cubic HfZr3Co4Pd4In4 (P-43m), at the lattice parameters of HfZr3Co4Ni4In4
functional: mBEEF
density of states within about 0.4 eV of the Fermi level: 0.307 states/eV per atom
spin polarisation near the Fermi level: 35.87 %
largest spin moment on one atom: 1.659 μB

HfV3Co4Si4 (Pm)
functional: r2SCAN
density of states within about 0.4 eV of the Fermi level: 0.681 states/eV per atom